HSE06 gives Ga on Si's site next to Te on Si's site in diamond cubic Si in Fd-3m (in its lowest form at each charge) (remark: a charge isn't stable at this strain) a ΔE_f at -2% biaxial strain in the (001) plane, lowest-energy defect orientation, q = 0 of 175 meV and a ΔE_f at +2% biaxial strain in the (001) plane, lowest-energy defect orientation, q = 0 of -284 meV.